* VCoSi in Pnma, under +3.6% shear between [100] and [010]: DFT (PBEsol) near-Fermi-level density of states (DOS, window half-width ≈ 0.4 eV) 0.753 states/eV per atom, elastic strain energy 7.728 meV atom⁻¹, τ_shear 5.858 GPa
* Al₁₃C₂ in R3̄m: BLYP near-Fermi-level density of states (DOS, window half-width ≈ 0.4 eV) 0.358 states/eV per atom